Compound & Space group & System & Method & Remark & Average transverse strain [%] \\
\hline
In2GaAlO6 & P-6m2 & +1.6% uniaxial strain along [0001] & PBE & - & -0.455 \\
MnSnSe3 & R3 & -2% uniaxial strain along [0001] & PBE & - & 0.388 \\
CsSbP$_{2}$O$_{8}$ & P$\bar{3}$, #147 & +0.8% uniaxial strain along [0001] & PBEsol & - & -0.145 \\
TiVCN & P4/mmm & +1% uniaxial strain along [001] & PBEsol & - & -0.151 \\
Hf$_{2}$TiSe$_{6}$ & R$\bar{3}$, #148 & +1.2% uniaxial strain along [11-20] & PBE+D3(BJ) & - & -0.236 \\
In2SeS & R3m & +0.75% uniaxial strain along [0001] & PBE+D3(BJ) & - & -0.110 \\
Cd2Zn2S3Se & P3m1 & +0.5% uniaxial strain along [0001] & PBEsol & - & -0.175 \\
MgInAlO4 & R3m & +0.5% uniaxial strain along [0001] & PBEsol & - & -0.147 \\
tetragonal molybdenum(IV) oxide & - & +2.4% uniaxial strain along [001] & PBE & - & -0.841 \\
kesterite-type copper zinc tin selenide & - & -1.5% uniaxial strain along [001] & PBE & - & 0.573 \\
TiMoS2Se2 & P3m1 & -1% uniaxial strain along [1-100] & PBE+D3(BJ) & - & 0.235 \\
titanium(IV) oxide & P3$_{1}$21, #152 & +0.8% uniaxial strain along [1-100] & PBEsol & - & -0.301 \\
RuCo$_{2}$NiSi$_{8}$ & R3m, #160 & -3% uniaxial strain along [11-20] & r2SCAN & - & 1.133 \\
CuInSn$_{2}$P$_{4}$ & I$\bar{4}$, #82 & -1.2% uniaxial strain along [001] & PBEsol & - & 0.415 \\
ordered Mg$_{0.5}$Zn$_{0.5}$O & P4/mmm, #123 & -1.6% uniaxial strain along [110] & PBE & - & 0.543 \\
WMo$_{2}$ & P$\bar{3}$m1, #164 & -1.2% uniaxial strain along [0001] & PBEsol & - & 0.399 \\
SrGa2 & P6/mmm & +0.8% uniaxial strain along [1-100] & PBEsol & - & -0.164 \\
SrFeCO$_{2}$ & P4/mmm, #123 & -0.75% uniaxial strain along [001] & PBE & - & 0.151 \\
PbZnSSe & P3m1, #156 & -0.75% uniaxial strain along [1-100] & PBE+D3(BJ) & - & 0.207 \\
chalcopyrite copper aluminium disulphide & - & +1% uniaxial strain along [001] & PBE & - & -0.385 \\
K$_{2}$MoCl$_{3}$Br$_{3}$ & R3m, #160 & -0.75% uniaxial strain along [0001] & PBE & - & 0.211 \\
PbGeC2 & P-4m2 & +2% uniaxial strain along [110] & PBEsol & - & -0.571 \\
V$_{2}$GaN & P6$_{3}$/mmc, #194 & +1% uniaxial strain along [0001] & PBE & - & -0.379 \\
rutile-type calcium dibromide & - & -2% uniaxial strain along [110] & PBEsol & - & 0.432 \\
low-temperature 2H-barium manganese trioxide & - & +0.5% uniaxial strain along [0001] & PBEsol & - & -0.041 \\
FeCoGa$_{2}$ & P4/mmm, #123 & -3.6% uniaxial strain along [110] & PBEsol & - & 1.158 \\
HfTa$_{3}$C$_{2}$N$_{2}$ & P3m1, #156 & -0.8% uniaxial strain along [0001] & PBE & - & 0.254 \\
GeSi14C & P3m1 & +0.8% uniaxial strain along [11-20] & PBEsol & - & -0.190 \\
Pb11Bi & Pmm2 & +1.6% uniaxial strain along [001] & PBEsol & doubtful: the k-mesh, or the interpolation on it, may be too coarse & -0.449 \\
HfRhGe & P$\bar{6}$2m, #189 & -2% uniaxial strain along [0001] & r2SCAN & - & 0.809 \\
RhCuAl$_{4}$ & I422, #97 & +3.6% uniaxial strain along [001] & PBEsol & - & -0.949 \\
LiAgCl$_{2}$ & R$\bar{3}$m, #166 & -3% uniaxial strain along [0001] & r2SCAN & - & 1.260 \\